Calculated properties

## Ga3AlNAs3 (#25), point defect Ti(Ga) (site 3 of 3), sublattice concentration 1/12
r²SCAN+D3(BJ) results
substitutional energy: -1.70 eV

## Na2SrThTe4 (#10), point defect Cl(Te) (next to 3 Na, 1 Sr and 2 Th), sublattice concentration 1/16
LC-ωPBE results
remark: doubtful
calculated widest band gap in the vicinity of the Fermi level: 4.652 eV

## Sc4GeTe4 (#12)
DFT (r2SCAN) results
density of states within about 0.2 eV of the Fermi energy: 0.088 states/eV per atom

## YPdZnGe2 (#119), point defect Li(Pd), sublattice concentration 1/5
DFT (LDA) results
remark: doubtful: it includes the strain energy of another functional's geometry
substitutional energy: 0.62 eV

## ZrTi2SnS8 (#10), point defect Sb(Sn), sublattice concentration 1/4
rVV10 results
density of states within about 0.4 eV of the Fermi energy: 0.164 states/eV per atom

## RhAsP (100) surface (#14), t_film = 10.9 Å
DFT (PBEsol) results
electron affinity: 5.06 eV

## Sc2FeRh5B2 (P4/mbm), Zr substituting for Sc, 1 in 8
PET-OMat-S (machine-learned potential) results
substitutional energy: 0.19 eV

## AuAg5 (110) surface (#123), t_film = 6.1 Å
HISS results
density of states within about 0.2 eV of the Fermi energy: 0.249 states/eV per atom

## Sr2CaAu (010) surface (#62), t_film = 10.3 Å
r²SCAN+D3(BJ) results
calculated Eg: 0.00 eV

## Y6ScInN8 (#10)
hybrid DFT (HSE06) results
calculated widest band gap in the vicinity of the Fermi level: 1.462 eV
calculated gap between the highest occupied and lowest unoccupied levels: 1.462 eV

## Nb3Mo2Ru (010) surface (#65), t_film = 20.2 Å
DFT (r2SCAN) results
surface energy per unit area: 2.67 J m⁻²

## Zn2GeSiAs4 (#121), point defect Al(Si), sublattice concentration 1/4
hybrid DFT (HSE06) results
calculated widest band gap in the vicinity of the Fermi level: 0.470 eV
calculated gap between the highest occupied and lowest unoccupied levels: 0.000 eV

## K2AuBr4 (#123), point defect Va(K)^0, 28-atom host supercell
OFR2 results
density of states within about 0.4 eV of the Fermi energy: 0.323 states/eV per atom

## MnCo3Ga4 (#123)
DFT (PBEsol) results
formation energy per atom: -0.28 eV atom⁻¹

## orthorhombic AgCNS (#58), point defect Se(Ag), sublattice concentration 1/8
DFT (r2SCAN) results
total spin moment per cell: 1 μ_B

## CuNiIrS4 (#74)
DFT (PBEsol) results
density of states within about 0.4 eV of the Fermi energy: 0.510 states/eV per atom

## silver antimony sulfide (AgSbS2) (#13), (001) facet, t_film = 5.4 Å
hybrid DFT (HSE06) results
surface energy per unit area: 0.12 J m⁻²

## Mg8LaSb6 (#148)
DFT (PBEsol) results
bulk modulus B0: 45 GPa

## NbW3Rh4Ni8 (#139)
DFT (LDA) results
density of states within about 0.4 eV of the Fermi energy: 0.994 states/eV per atom

## Li2GeZrSe4 (P2/m), Sb substituting for Se (next to 1 Ge, 3 Li and 2 Zr), 1 in 16
SevenNet-l3i5 (machine-learned potential) results
substitutional energy: 1.83 eV

## Hg3AsS4Cl (P63mc)
hybrid DFT (HSE06) results
lattice constant a: 7.491 Å
unit-cell edge length c: 9.808 Å
observed: a = 7.451, c = 9.003 Å (hexagonal)

## Ba2TiRuO6 (#225)
AM05 results
net magnetization: 0.20 μ_B/atom

## Pd8Si2P (P-1), neutral C interstitial, 33-atom cell
DFT (r2SCAN) results
density of states within about 0.4 eV of the Fermi energy: 0.299 states/eV per atom

## VRuAg2 (P4/nmm)
r²SCAN+SOC results
remark: doubtful: it includes the strain energy of another functional's geometry
formation energy per atom: -0.07 eV atom⁻¹